First-principles data

When the (112) surface of Ta3Os2 (space group I4/mmm) is calculated with r2SCAN, the work function φ is 4.1 eV.
We ran r2SCAN on a (110)-oriented surface of Al2Ru3Ge (space group #65) and found that its work function φ is 4.7 eV.
We ran r2SCAN on the (20-21) surface of ThRu3B2 (space group P6/mmm) and found that its work function φ is 3.7 eV.
When a (211)-oriented surface of W3Ta (space group #225) is calculated with r2SCAN, the work function φ is 4.2 eV.